{"formula": "YAl2", "sg": "P63/mmc", "xc": "revTPSS", "cell volume per atom [Å3/atom]": 20}